{"compound": "zinc blende InAs", "space_group": "F-43m", "system": "carbon atom occupying an arsenic lattice site (C_As), charge -1", "method": "HSE06", "C–In distance to the 4 nearest In neighbors [angstrom]": 2.25, "stretching force constant between carbon and each of its 4 nearest indium atoms [eV/Å²]": 6.3}
{"compound": "cubic In2O3", "system": "carbon atom occupying an oxygen lattice site (C_O), charge -1, 1 unpaired electron", "method": "r²SCAN", "C–In distance (4th nearest In atom) [angstrom]": 2.37, "bond-stretching force constant k between C and its 4th closest In atom [eV/Å²]": 2.1}
{"compound": "cubic InP", "space_group": "F-43m", "system": "carbon atom occupying a phosphorus lattice site (C_P), charge -1", "method": "r²SCAN", "C–In distance to the 4 nearest In neighbors [angstrom]": 2.24, "stretching force constant between carbon and each of its 4 nearest indium atoms [eV/Å²]": 7.0}